First-principles data

At the HSE level, Hf migration by the interstitial mechanism in YF3 (space group Pnma) (orthorhombic, charge +2) (remark: At the highest saddle the closed shell isn't the lowest electronic state) shows a migration energy (Em) parallel to [0 1 0] of 1.16 eV.

At the RPA+ on r2SCAN's orbitals level, Mg interstitial migration in monoclinic HfO2 (q=+2) (remark: this method missed its lab check) shows an Em in the (-1 0 2) plane of 2.91 eV.

According to HSE, N migration by the interstitial mechanism in Ga2O3 (space group C2/m) (β-phase, charge +1, unpaired electrons: 2) (remark: If the spin changes on the way, to 0 unpaired electrons, the barrier in r2SCAN could be as low as 1.16 eV, or lower if opposite spins part; If the spin changes on the way, to 0 unpaired electrons, the barrier in HSE06 could be as low as 1.17 eV, or lower if opposite spins part; In r2SCAN, in the smaller cell, this record's own spin lies at only 1.11 eV at the highest saddle of the path with 0 unpaired electrons) has a migration energy (Em) parallel to [0 1 0] of 2.11 eV.

According to HSE, Au interstitial migration in 4H-CSi (q=+1) (remark: r2SCAN's value in the smaller cell, where this and the later corrections are taken, differs from the larger cell's by 0.27 eV; this method missed its lab check) has an Em in the (0 0 1) plane of 0.86 eV.

According to RPA+ on HSE06's orbitals, Ga interstitial migration in Si (q=+1) has an energy barrier for migration in three dimensions of 1.31 eV.

According to CCSD(T) embedded in RPA+, Ni interstitial migration in InP (q=0) has an energy barrier for migration in three dimensions of 0.75 eV.

At the HSE level, C migration by the interstitial mechanism in Al2O3 (corundum, charge +4) (remark: r2SCAN's barrier changed by +0.65 eV from the smaller supercell to the larger, so it may not be converged in the cell's size; r2SCAN's value in the smaller cell, where this and the later corrections are taken, differs from the larger cell's by 0.65 eV; this method missed its lab check) shows an energy barrier for migration in three dimensions of 4.10 eV.

According to HSE, Ag migration by the interstitial mechanism in GaAs (zinc-blende, charge +1) has an energy barrier for migration in three dimensions of 0.33 eV.